Simulation summary

When Cr on Si's site in diamond cubic Si (Fd-3m) (charge 0, spin 1, about Td symmetry, nucleus: Cr with 4 Si at 2.44 to 2.45 Å, part of the defect and with the most spin) is calculated with HSE (remark: may be spin-contaminated), the spin-up minus spin-down electron count in the atom's Voronoi cell is 3.407 electrons, the integrated s spin density inside the atomic PAW sphere is 0.045 electrons, the atomic p spin population ρp (PAW sphere) is -0.047 electrons and the integrated d spin density inside the atomic PAW sphere is 3.275 electrons.